DFT results

HSE06 gives the (110) surface of CuSnBiTe3 [P21/m] (7.7 Å film) a computed minimum direct energy gap of 1.144 eV. MS0 predicts that neutral scandium on the indium site in In2ScZr9 [P4/mmm] (24-atom host supercell, chemical potentials taken from the elemental phases) (remark: doubtful: it includes the strain energy of another functional's geometry) has an E_f of 1.65 eV. LDA gives a freestanding sheet of HfSeTe [P-3m1] (1 layer thick) (remark: doubtful: it includes the strain energy of another functional's geometry) a formation enthalpy of -0.99 eV atom⁻¹. SCAN gives IrPdYb [Imma] a volume of 17.0 Å3/atom.